{"compound": "Al", "space_group": "Fm-3m", "method": "DFT-PBEsol", "DOS near E_F (about ±0.2 eV) [states/eV per atom]": 0.391, "mean Fermi velocity ⟨v_F⟩ [10⁵ m/s]": 14.95, "Hill shear modulus [GPa]": 34.64, "E_Hill [GPa]": 91.23, "single-crystal elastic constant C11 [GPa]": 122.0, "single-crystal elastic constant C12 [GPa]": 63.52, "lab value": "shear modulus = 25 GPa (fcc, 298 K), Young's modulus = 70 GPa (bulk), C11 = 108.2 GPa (fcc, single crystal, 298 K), C12 = 60.9 GPa (fcc, single crystal)"}
{"compound": "N7Ti4Zr3", "space_group": "Immm", "system": "-3% biaxial strain in the (100) plane, other dimensions held", "method": "DFT-PBE", "DOS near E_F (about ±0.4 eV) [states/eV per atom]": 0.367, "E(ε) − E(0) [meV/atom]": 41.65, "avg. in-plane stress (+ = tension) [GPa]": -21.89}